PBEsol run on hexagonal lithium peroxide, Cu dopant on a Li site (Cu_Li) (site 2 of 2), 1 in 16 finished: unit-cell edge length a = 3.177 Å, unit-cell parameter c = 8.303 Å, mean dopant–neighbour distance over the 6 closest atoms = 2.018 Å, change in average atomic volume = 7.587 %
r2SCAN run on SrAuP (Pmmm), Te substituting for P, 12.5% Te finished: N(E) within ~0.4 eV of E_F = 0.207 states/eV per atom
HSE06 run on Ta2NbMoB4 (Amm2, orthorhombic), neutral B vacancy (V_B) (site 1 of 3), 24-atom cell, from the pure elements (remark: doubtful: it includes the strain energy of another functional's geometry) finished: E_form = 2.45 eV
PBEsol run on YRhPdZn (110) (F-43m, cubic), 11.4 Å film finished: N(E) within ~0.2 eV of E_F = 0.436 states/eV per atom